| Compound | Case | Method | Remark | Energy relative to the N adatom [eV] |
|---|---|---|---|---|
| interstitial N impurity in the subsurface of Ir(211) (stepped) | most favorable subsurface site in the top 2.15 Å for the most weakly adsorbed atom at a coverage of 5.5 N atoms per nm² (4 per supercell), the rest left on the surface | rev-vdW-DF2 | this method missed its lab check on pure metals; reference state: metastable, as a structure with two adatoms bonded lies lower | 1.70 |
| subsurface interstitial N under the W(110) surface | the most weakly bound atom of an adsorbed layer of 10.5 N atoms/nm² (6 per cell), with the others left on the surface, most stable site 2.15 to 4.3 Å deep | BEEF-vdW on rescaled rev-vdW-DF2 geometries | the same calculation in rev-vdW-DF2 missed its lab check on pure metals | 1.63 |
| subsurface nitrogen occupying an interstitial position in Ru(10-10) | most favorable subsurface site in the top 2.15 Å for the most weakly adsorbed atom at a coverage of 10.1 N atoms per nm² (7 per supercell), the rest left on the surface | r2SCAN+rVV10 on rescaled rev-vdW-DF2 geometries | the same calculation in rev-vdW-DF2 missed its lab check on pure metals; metastable, as a structure with another adatom moved lies lower; reference state: metastable, as a structure with two adatoms bonded lies lower | 0.57 |
| subsurface N_i in WSi2(112) (tetragonal, Si termination) | adsorbate density 4.8 N nm⁻² (4/cell), lowest-energy position of the weakest-bound atom for depths from 2.15 to 4.3 Å, remaining adsorbates on the surface | r2SCAN+rVV10 on rescaled rev-vdW-DF2 geometries | the same calculation in rev-vdW-DF2 missed its lab check on pure metals | 3.35 |